First-principles data

| compound | space group | system | method | remark | result |
|---|---|---|---|---|---|
| YAl3N4 | Cm | Zr on Y's site, an ordered alloy | r2SCAN with HSE06 band edges | a further charge may be stable; this method missed its lab check | maximum stable charge state 1 e; lowest stable charge state 0.00 e |
| gas-phase dissociative ionization e⁻ + Ru(EtCp)Me(CO)2 → Ru(EtCp)(CO)2 + CH3⁺ + 2 e⁻ | - | - | r2SCAN-D4//ωB97X-D3(BJ) | not checked against measurements | thermochemical onset at 0 K 12.31 eV |